BaHfAl4 intermetallic in F-43m, #216 by r2SCAN meta-GGA -> density of states N(E) averaged over approximately EF ± 0.4 eV 0.560 states/eV per atom
Ta2NbN3 in P-6 by DFT (PBEsol) (remark: doubtful) -> density of states N(E) averaged over approximately EF ± 0.4 eV 0.151 states/eV per atom
Co4LaTb in F-43m, neutral Co antisite on the Tb site, 24-atom simulation cell by DFT (PBEsol) -> density of states N(E) averaged over approximately EF ± 0.4 eV 1.953 states/eV per atom, spin polarization near the Fermi level -67.01 %, total spin magnetic moment of the cell 32.9 μ_B, maximum local spin moment 5.772 μ_B
Ti2CGe MAX phase in P63/mmc, #194, V_Ge^{0} center, supercell size: 32 atoms by r2SCAN meta-GGA -> density of states N(E) averaged over approximately EF ± 0.4 eV 0.459 states/eV per atom
niobium oxide (NbO2), V_Nb^{0} center in a sheet, +1% in-plane biaxial strain, 36-atom supercell by r2SCAN meta-GGA (remark: doubtful) -> density of states N(E) averaged over approximately EF ± 0.4 eV 0.156 states/eV per atom
NbWS2Se2 in P-6m2, #187, V_Se^{0} center, supercell size: 24 atoms by GFN1-xTB (tight binding) -> density of states N(E) averaged over approximately EF ± 0.4 eV 0.473 states/eV per atom
V5B2Si in I4/mcm, Cl substituting for B, 12.5% Cl by DFT-LDA -> density of states N(E) averaged over approximately EF ± 0.4 eV 0.445 states/eV per atom
cubic Laves phase ScAl2, Ti_Sc center, site fraction 1/8 by DFT (PBEsol) -> density of states N(E) averaged over approximately EF ± 0.4 eV 0.537 states/eV per atom
ordered PdTeSe0.5S0.5 in Pm, #6, I_Se center, site fraction 1/4 by DFT (PBE) -> density of states N(E) averaged over approximately EF ± 0.4 eV 0.465 states/eV per atom
hexagonal HfB2, C_B center, site fraction 1/16 by rSCAN -> density of states N(E) averaged over approximately EF ± 0.4 eV 0.135 states/eV per atom
YFeNi4 intermetallic in P-6m2, #187 by r2SCAN meta-GGA -> density of states N(E) averaged over approximately EF ± 0.4 eV 0.804 states/eV per atom, spin polarization near the Fermi level -55.44 %, maximum local spin moment 2.910 μ_B
indium telluride (In3Te4) in R-3m, #166, V_Te^{0} center (6-fold site), supercell size: 28 atoms by DFT-LDA -> density of states N(E) averaged over approximately EF ± 0.4 eV 0.312 states/eV per atom